PbSnO3 (P4mm, #99), lattice parameters set to PbTiO3 values by r²SCAN → electron effective mass m* 0.33 m₀